First-principles data

* amorphous In-Zn-O with In:Zn = 5:1, In atom (bonded to 5 O at 2.14 to 2.29 Å), pristine structure from quench run 4: LAK on r²SCAN geometries (remark: such values missed their lab check, which had only other elements; a learned potential made the glass) ¹¹⁵In NMR quadrupolar coupling parameter C_Q 135 MHz
* amorphous In-Ga-Zn oxide (In:Ga:Zn = 5:1:3), In atom (bonded to 5 O; 2.84 Å from the defect) at an O vacancy (charge 0; the missing O was bonded to 3 In and 1 Zn; nearest metals Zn at 1.7 Å, In at 2.0 Å, In at 2.2 Å, In at 2.8 Å and Zn at 3.0 Å): LAK on r²SCAN geometries (remark: such values missed their lab check, which had only other elements; a learned potential made the glass; it may ionize in a larger cell) ¹¹⁵In NMR quadrupolar coupling parameter C_Q -303 MHz
* amorphous In2O3, In atom (bonded to 6 O; 2.89 Å from the defect) at interstitial H (charge -1; as H on metal; nearest metals In at 1.8 Å, In at 2.0 Å, In at 2.9 Å, In at 3.1 Å and In at 3.1 Å): LAK on r²SCAN geometries (remark: such values missed their lab check, which had only other elements; a learned potential made the glass; usually not the lowest form at this charge; includes a lasting rearrangement of the glass; the sign means little, as η is near 1) ¹¹⁵In NMR quadrupolar coupling parameter C_Q 126 MHz
* amorphous InGaZnO_x (In/Ga/Zn molar ratio 4/1/1), In atom (bonded to 6 O at 2.04 to 2.38 Å), pristine structure from quench run 6: LAK on r²SCAN geometries (remark: such values missed their lab check, which had only other elements; a learned potential made the glass) ¹¹⁵In NMR quadrupolar coupling parameter C_Q -352 MHz
* amorphous In-Ga-Zn oxide (In:Ga:Zn = 2:1:3), In atom (bonded to 6 O; 2.69 Å from the defect) at interstitial H (charge +1; as a hydroxyl; nearest metals Zn at 2.5 Å, Zn at 2.5 Å, Zn at 2.6 Å, In at 2.7 Å and In at 3.2 Å): r²SCAN (remark: such values missed their lab check, which had only other elements; a learned potential made the glass; includes a lasting rearrangement of the glass) ¹¹⁵In NMR quadrupolar coupling parameter C_Q 292 MHz, EFG asymmetry parameter η 0.32
* amorphous In-Ga-O with In:Ga = 3:1, In atom (bonded to 6 O at 2.08 to 2.56 Å), pristine structure from quench run 6: LAK on r²SCAN geometries (remark: such values missed their lab check, which had only other elements; a learned potential made the glass; the sign means little, as η is near 1) ¹¹⁵In NMR quadrupolar coupling parameter C_Q -174 MHz
* amorphous InGaZnO_x (In/Ga/Zn molar ratio 1/4/1), In atom (bonded to 4 O; 3.81 Å from the defect) at an O vacancy holding one H (charge -1; as H on metal; the missing O was bonded to 3 Ga; nearest metals Ga at 1.5 Å, Ga at 2.1 Å, Ga at 2.4 Å, Ga at 3.7 Å and Ga at 3.8 Å): r²SCAN (remark: such values missed their lab check, which had only other elements; a learned potential made the glass; metals trap two of the electrons, and in HSE06 such forms are almost never as stable as charge +1) ¹¹⁵In NMR quadrupolar coupling parameter C_Q 166 MHz, EFG asymmetry parameter η 0.75
* amorphous In-Ga-O with In:Ga = 2:1, In atom (bonded to 6 O; 2.76 Å from the defect) at interstitial H (charge -1; as a hydroxyl; nearest metals In at 2.1 Å, In at 2.4 Å, In at 2.4 Å, In at 2.7 Å and In at 2.8 Å): HSE06 on r²SCAN geometries (remark: such values missed their lab check, which had only other elements; a learned potential made the glass; the structure isn't a minimum in HSE06; it may ionize in a larger cell; metals trap two of the electrons, and in HSE06 such forms are almost never as stable as charge +1) ¹¹⁵In NMR quadrupolar coupling parameter C_Q 138 MHz
* amorphous In-Ga-O with In:Ga = 1:2, In atom (bonded to 6 O; 3.19 Å from the defect) at an O vacancy holding one H (charge +1; as H on metal; the missing O was bonded to 1 In and 2 Ga; nearest metals Ga at 1.9 Å, In at 2.3 Å, Ga at 2.5 Å, Ga at 2.8 Å and Ga at 3.5 Å): LAK on r²SCAN geometries (remark: such values missed their lab check, which had only other elements; a learned potential made the glass) ¹¹⁵In NMR quadrupolar coupling parameter C_Q -223 MHz
* amorphous In-Zn oxide (In:Zn = 2:1), In atom (bonded to 5 O; 3.43 Å from the defect) at interstitial H (charge +1; as a hydroxyl; nearest metals Zn at 2.4 Å, Zn at 2.6 Å, In at 2.7 Å, In at 2.9 Å and In at 2.9 Å): r²SCAN (remark: such values missed their lab check, which had only other elements; a learned potential made the glass) ¹¹⁵In NMR quadrupolar coupling parameter C_Q 160 MHz, EFG asymmetry parameter η 0.36
* amorphous InGaZnO4 (cooled at 3 K/ps), In atom (with a share of the trapped electrons; neighbours O at 2.05, 2.20 and 2.29 Å; H at 1.79 Å; nearest metal In at 2.85 Å; 1.79 Å from the defect) at an O vacancy with one H 2.9 Å away (charge -1; as H on metal; the missing O was bonded to 3 In; the metals nearest to the vacant site are In at 1.9 Å, In at 1.9 Å, In at 2.0 Å, Zn at 2.9 Å and Ga at 3.5 Å): LAK on r²SCAN geometries (remark: such values missed their lab check, which had only other elements; a learned potential made the glass; metals trap two of the electrons, and in HSE06 such forms are almost never as stable as charge +1; includes a lasting rearrangement of the glass) ¹¹⁵In NMR quadrupolar coupling parameter C_Q 208 MHz, EFG asymmetry parameter η 0.63
* amorphous In-Zn-O with In:Zn = 1:2, In atom (bonded to 4 O and 2 H; to 5 O without the defect; 2.00 Å from the defect) at an O vacancy holding two H (charge 0; as two H on metals; the missing O was bonded to 2 In and 2 Zn; nearest metals Zn at 1.9 Å, In at 2.4 Å, Zn at 2.6 Å, In at 2.8 Å and Zn at 3.0 Å): HSE06 on r²SCAN geometries (remark: such values missed their lab check, which had only other elements; a learned potential made the glass; the sign means little, as η is near 1) ¹¹⁵In NMR quadrupolar coupling parameter C_Q 207 MHz
* amorphous InGaZnO_x (In/Ga/Zn molar ratio 2/3/1), In atom (with a share of the trapped electrons; neighbours O at 2.11, 2.14, 2.16 and 2.24 Å; nearest metal In at 2.75 Å; 4.32 Å from the defect) at interstitial H (charge -1; as a hydroxyl; nearest metals Ga at 2.5 Å, In at 2.7 Å, Ga at 2.9 Å, In at 2.9 Å and Ga at 3.1 Å): r²SCAN (remark: such values missed their lab check, which had only other elements; a learned potential made the glass; metals trap two of the electrons, and in HSE06 such forms are almost never as stable as charge +1) ¹¹⁵In NMR quadrupolar coupling parameter C_Q -123 MHz, EFG asymmetry parameter η 0.81
* amorphous InGaZnO_x (In/Ga/Zn molar ratio 2/1/1), In atom (bonded to 5 O; 2.82 Å from the defect) at interstitial H (charge -1; as a hydroxyl; nearest metals In at 2.4 Å, Ga at 2.5 Å, In at 2.8 Å, In at 2.8 Å and In at 3.2 Å): r²SCAN (remark: such values missed their lab check, which had only other elements; a learned potential made the glass; it may ionize in a larger cell; metals trap two of the electrons, and in HSE06 such forms are almost never as stable as charge +1; includes a lasting rearrangement of the glass) ¹¹⁵In NMR quadrupolar coupling parameter C_Q 82 MHz, EFG asymmetry parameter η 0.80
* amorphous InGaZnO_x (In/Ga/Zn molar ratio 3/1/2), In atom (bonded to 6 O; 3.43 Å from the defect) at interstitial H (charge +1; as a hydroxyl; nearest metals In at 2.5 Å, Ga at 2.5 Å, In at 2.6 Å, In at 2.7 Å and Zn at 2.8 Å): r²SCAN (remark: such values missed their lab check, which had only other elements; a learned potential made the glass) ¹¹⁵In NMR quadrupolar coupling parameter C_Q 112 MHz, EFG asymmetry parameter η 0.31
* amorphous InGaZnO_x (In/Ga/Zn molar ratio 3/2/1), In atom (bonded to 5 O; 3.73 Å from the defect) at an O vacancy holding one H (charge +1; as H on metal; the missing O was bonded to 2 In, 1 Ga and 1 Zn; nearest metals Ga at 1.9 Å, Zn at 2.1 Å, In at 2.3 Å, In at 2.7 Å and In at 3.2 Å): HSE06 on r²SCAN geometries (remark: such values missed their lab check, which had only other elements; a learned potential made the glass) ¹¹⁵In NMR quadrupolar coupling parameter C_Q 271 MHz
* amorphous In-Ga oxide (In:Ga = 1:5), In atom (bonded to 5 O; 3.01 Å from the defect) at interstitial H (charge -1; as a hydroxyl; nearest metals Ga at 2.6 Å, Ga at 2.6 Å, Ga at 2.8 Å, Ga at 2.8 Å and In at 3.0 Å): LAK on r²SCAN geometries (remark: such values missed their lab check, which had only other elements; a learned potential made the glass; the structure isn't a minimum in HSE06; metals trap two of the electrons, and in HSE06 such forms are almost never as stable as charge +1; includes a lasting rearrangement of the glass; the sign means little, as η is near 1) ¹¹⁵In NMR quadrupolar coupling parameter C_Q -71 MHz
* amorphous InGaZnO_x (In/Ga/Zn molar ratio 1/1/4), In atom (bonded to 5 O at 2.08 to 2.27 Å), pristine structure from quench run 6: LAK on r²SCAN geometries (remark: such values missed their lab check, which had only other elements; a learned potential made the glass) ¹¹⁵In NMR quadrupolar coupling parameter C_Q -172 MHz
* amorphous InGaZnO_x (In/Ga/Zn molar ratio 3/1/1), In atom (bonded to 5 O; 3.88 Å from the defect) at an O vacancy (charge +2; the missing O was bonded to 1 In and 2 Ga; nearest metals Ga at 2.1 Å, Ga at 2.2 Å, In at 2.8 Å, In at 3.4 Å and In at 3.5 Å): LAK on r²SCAN geometries (remark: such values missed their lab check, which had only other elements; a learned potential made the glass) ¹¹⁵In NMR quadrupolar coupling parameter C_Q 141 MHz
* amorphous In-Zn-O with In:Zn = 1:1, In atom (with a share of the trapped electrons; neighbours O at 2.07, 2.15, 2.31 and 2.58 Å; nearest metal In at 2.67 Å; 2.65 Å from the defect) at interstitial H (charge -1; as a hydroxyl; nearest metals In at 2.6 Å, Zn at 2.6 Å, In at 2.6 Å, In at 2.9 Å and Zn at 2.9 Å): HSE06 on r²SCAN geometries (remark: such values missed their lab check, which had only other elements; a learned potential made the glass; metals trap two of the electrons, and in HSE06 such forms are almost never as stable as charge +1; includes a lasting rearrangement of the glass) ¹¹⁵In NMR quadrupolar coupling parameter C_Q -387 MHz, EFG asymmetry parameter η 0.81
* amorphous In-Zn-O with In:Zn = 1:3, In atom (bonded to 5 O; to 6 O without the defect; 2.38 Å from the defect) at an O vacancy holding one H (charge +1; as H on metal; the missing O was bonded to 1 In and 3 Zn; nearest metals Zn at 2.0 Å, Zn at 2.1 Å, In at 2.4 Å, Zn at 2.8 Å and Zn at 3.4 Å): LAK on r²SCAN geometries (remark: such values missed their lab check, which had only other elements; a learned potential made the glass) ¹¹⁵In NMR quadrupolar coupling parameter C_Q -322 MHz
* amorphous InGaZnO_x (In/Ga/Zn molar ratio 4/2/3), In atom (neighbours O at 2.09, 2.11, 2.13 and 2.14 Å; nearest metal Zn at 3.11 Å; 2.34 Å from the defect) at an O vacancy (charge +2; the missing O was bonded to 1 In, 1 Ga and 1 Zn; nearest metals In at 2.3 Å, Zn at 2.7 Å, Zn at 2.7 Å, Ga at 3.2 Å and Ga at 3.4 Å): HSE06 on r²SCAN geometries (remark: such values missed their lab check, which had only other elements; a learned potential made the glass; includes a lasting rearrangement of the glass; the sign means little, as η is near 1) ¹¹⁵In NMR quadrupolar coupling parameter C_Q 222 MHz, EFG asymmetry parameter η 0.90
* amorphous InGaZnO_x (In/Ga/Zn molar ratio 10/1/1), In atom (bonded to 6 O; 3.59 Å from the defect) at an O vacancy holding two H (charge 0; as two H on metals; the missing O was bonded to 2 In and 1 Ga; nearest metals In at 1.8 Å, In at 2.1 Å, Ga at 2.9 Å, In at 3.2 Å and In at 3.5 Å): HSE06 on r²SCAN geometries (remark: such values missed their lab check, which had only other elements; a learned potential made the glass) ¹¹⁵In NMR quadrupolar coupling parameter C_Q 159 MHz
* amorphous In-Ga-O with In:Ga = 1:1, In atom (neighbours O at 2.03, 2.08, 2.22 and 2.22 Å; H at 1.82 Å; nearest metal Ga at 2.92 Å; 1.82 Å from the defect) at an O vacancy holding one H (charge +1; as H on metal; the missing O was bonded to 3 In and 1 Ga; nearest metals In at 2.0 Å, In at 2.1 Å, Ga at 2.4 Å, In at 2.6 Å and In at 3.8 Å): r²SCAN (remark: such values missed their lab check, which had only other elements; a learned potential made the glass) ¹¹⁵In NMR quadrupolar coupling parameter C_Q 205 MHz, EFG asymmetry parameter η 0.56